DFT results

According to r2SCAN+rVV10, PuIBrF (space group R3m) has a nearest-neighbour bond length d(Pu–F) of 2.40 Å, a nearest-neighbour bond length d(Pu–Br) of 3.06 Å and a nearest-neighbour bond length d(I–F) of 3.26 Å.
According to DFT (r2SCAN), Hf6Fe5Zn (space group Immm) has a mean net atomic charge of Hf from Bader analysis of 1.26 e, a mean net atomic charge of Fe from Bader analysis of -1.32 e and a mean net atomic charge of Zn from Bader analysis of -0.94 e.
According to DFT (r2SCAN), Pt7InB2 (space group C222) has a CIELAB lightness of 79, a redness (a*) of -1, a CIE 1976 b* coordinate of 4 and a C*_ab of 4.
At the DFT (r2SCAN) level, ScHf2Ni9 (space group R-3m) shows a net spin moment with SOC of 0.65 μB per formula unit.
At the r2SCAN+U level, Ba3Cr2NpO9 (space group P-3m1) shows a Ba 5p PDOS per atom integrated over occupied states of 5.9, a band center ε_5p − E_VBM of occupied Ba states of -11.12 eV, a Cr 3d PDOS per atom integrated over occupied states of 4.1, a band center ε_3d − E_VBM of occupied Cr states of -2.25 eV, a Np 6d PDOS per atom integrated over occupied states of 1.8 and a band center ε_6d − E_VBM of occupied Np states of -4.25 eV.
At the r2SCAN+rVV10 level, Y5GaSe5 (space group C2/m) shows a C_abs/V of a small sphere in water (400–700 nm) of 10 μm²/μm³ and a C_abs/V of a small sphere in water (700–1350 nm) of 9.1 μm²/μm³.
According to DFT (r2SCAN), MgRuGe4 (space group I4/mcm) has a CIELAB lightness of 80, a redness (a*) of 2, a CIE 1976 b* coordinate of 0.00 and a C*_ab of 2.
According to DFT (r2SCAN), AcTc2O8I (space group P-3m1) has an average Bader volume per Ac atom of 23.0 Å³, an average Bader volume per Tc atom of 11.5 Å³, an average Bader volume per O atom of 18.9 Å³ and an average Bader volume per I atom of 54.1 Å³.
According to hybrid DFT (HSE06), PbThTe3 (space group P21/m) has a calculated band-gap energy of 1.12 eV.
At the r2SCAN shifted to the HSE06 gap level, SrN (space group C2/m) shows a refractive index at 589 nm for light polarized along b of 2.06, a refractive index at 589 nm at 18° to the c axis of 2.42 and a refractive index at 589 nm in a direction 22° from the a axis of 2.96.
At the DFT (r2SCAN) level, L12 Hf3Al shows a C11 of 178 GPa, a C12 of 80.5 GPa and a C44 of 90.6 GPa.
At the DFT (r2SCAN) level, AgCu2F8 (space group I222) shows an electron mass parallel to the c-axis of 3.0 m0, a conduction-band effective mass along a of 3.1 m0 and an electron effective mass along [010] of 10 m0.
According to r2SCAN + spin-orbit coupling, Sn2(BF4)F3 (space group Pnma) has an electronic band gap at the r2SCAN+SOC level of 4.72 eV.
At the DFT (r2SCAN) level, K2Na2Nd4Nb2O13 (space group C2/c) shows a nearest-neighbour bond length d(Nb–O) of 1.83 Å, a nearest-neighbour bond length d(Na–O) of 2.27 Å, a nearest-neighbour bond length d(Nd–O) of 2.38 Å and a nearest-neighbour bond length d(K–O) of 2.83 Å.
According to r2SCAN+rVV10, Ba2Zn (space group I4/mmm) has a ΔE_f of -0.14 eV atom⁻¹.
According to r2SCAN+rVV10, LiSnN (space group C2/m) has a Sn 5s PDOS per atom integrated over occupied states of 1.4, an E_F-referenced center of mass of the occupied Sn 5s partial DOS of -6.30 eV, a Sn 5p PDOS per atom integrated over occupied states of 1.7, an E_F-referenced center of mass of the occupied Sn 5p partial DOS of -3.24 eV, a N 2p PDOS per atom integrated over occupied states of 4.4 and an E_F-referenced center of mass of the occupied N 2p partial DOS of -3.17 eV.